According to PBEsol on HSE06 geometries, a beryllium substitutional on aluminum next to a silicon substitutional on aluminum in wurtzite AlN (space group P6_3mc) (charge +1, spin 1/2, about Cs symmetry, nucleus: Al with 4 N at 1.87 to 1.90 Å, 1.89 Å from the atom with the most spin, mean of 2 alike) (remark: the isotropic part lacks core polarization) has an isotropic ²⁷Al HFCC of -21.4 MHz and a ²⁷Al anisotropic hyperfine constant b (A∥ = a + 2b) of 0.72 MHz.